According to r2SCAN+rVV10, MnPSe3 in R-3 has a ρ of 4.58 g/cm³, a signed distance to the hull of all other phases (positive above) of -61 meV/atom and a cohesive energy of 3.53 eV per atom. According to DFT (r2SCAN), Cu3Ga5 in I4/mcm has a ρ of 7.48 g/cm³, a cohesive energy of 3.14 eV per atom and a density of states at the Fermi level of 0.346 per eV per atom. At the DFT (r2SCAN) level, SrNiSb in Pnma shows a ρ of 6.48 g/cm³, a signed distance to the hull of all other phases (positive above) of 138 meV/atom, a cohesive energy of 3.64 eV per atom and a density of states at the Fermi level of 0.68 per eV per atom. According to r2SCAN+rVV10, K3Pd2AuH7 in P4/mmm has a ρ of 5.40 g/cm³, a signed distance to the hull of all other phases (positive above) of 66 meV/atom, a cohesive energy of 2.68 eV per atom and a density of states at the Fermi level of 0.17 per eV per atom.